According to RPBE//rev-vdW-DF2, adsorbed NH2 on Rh(211) (cyclopentadienyl precoverage 1.7 nm⁻²) (1.78 nm² cell) (remark: the same calculation in rev-vdW-DF2 missed its lab check on clean surfaces; the search may have missed a lower arrangement of the layer; the clean surface's cell may differ in width) has a change in adsorbate binding energy from the clean surface (positive = weakened, negative = strengthened) of 0.10 eV. At the optB88-vdW//rev-vdW-DF2 level, Al(CH3)2 adsorbed on Al/Ni-terminated NiAl(110) precovered with 3.0 Me-amd per nm² (1.64 nm² cell, Me-amd: N,N'-dimethylacetamidinate) (remark: the same calculation in rev-vdW-DF2 missed its lab check on clean surfaces; the clean surface's cell may differ in width) shows a change in adsorbate binding energy from the clean surface (positive = weakened, negative = strengthened) of 0.37 eV. According to optB88-vdW//rev-vdW-DF2, Ti(CH3CH(CH3)O)4 adsorbed on Si-terminated C54-TiSi2(111) precovered with 4.4 I per nm² (1.82 nm² cell) (remark: the same calculation in rev-vdW-DF2 missed its lab check on clean surfaces; it binds differently on the clean surface) has a change in adsorbate binding energy from the clean surface (positive = weakened, negative = strengthened) of 1.12 eV. At the RPBE//rev-vdW-DF2 level, RuO4 adsorbed on Ru(10-15) precovered with 8.9 NH per nm² (1.35 nm² cell) (remark: the same calculation in rev-vdW-DF2 missed its lab check on clean surfaces; the layer rearranges into a higher form than its reference, and a lower one may exist; it may split as it lands) shows a change in adsorbate binding energy from the clean surface (positive = weakened, negative = strengthened) of 2.48 eV. At the r2SCAN+rVV10//rev-vdW-DF2 level, MoOCl4 adsorbed on Si-terminated Mo3Si(110) precovered with 5.2 I per nm² (1.35 nm² cell) (remark: the same calculation in rev-vdW-DF2 missed its lab check on clean surfaces; it binds differently on the clean surface) shows a change in adsorbate binding energy from the clean surface (positive = weakened, negative = strengthened) of 1.00 eV. According to optB88-vdW//rev-vdW-DF2, TiBr4 adsorbed on Al-terminated Al3Ti(110) precovered with 3.6 CH3CH(CH2)CH3 per nm² (1.4 nm² cell) (remark: the same calculation in rev-vdW-DF2 missed its lab check on clean surfaces; the program warned about an electronic state; an adsorbed state may be short-lived; it binds differently on the clean surface) has a change in adsorbate binding energy from the clean surface (positive = weakened, negative = strengthened) of 1.40 eV. At the r2SCAN+rVV10//rev-vdW-DF2 level, Ni(iPr-amd)2 adsorbed on Ni/Si-terminated NiSi(111) precovered with 2.6 H per nm² (1.54 nm² cell, iPr-amd: N,N'-diisopropylacetamidinate) (remark: the same calculation in rev-vdW-DF2 missed its lab check on clean surfaces; the layer rearranges into a higher form than its reference, and a lower one may exist; it binds differently on the clean surface) shows a change in adsorbate binding energy from the clean surface (positive = weakened, negative = strengthened) of 0.09 eV. According to r2SCAN+rVV10//rev-vdW-DF2, HCOO on acac-precovered Mo(110) (2.3 acac/nm²) (1.75 nm² cell, acac: acetylacetonate) (remark: the same calculation in rev-vdW-DF2 missed its lab check on clean surfaces; the layer has a lower arrangement that the search missed; the clean surface's cell may differ in width) has a change in adsorbate binding energy from the clean surface (positive = weakened, negative = strengthened) of 0.29 eV.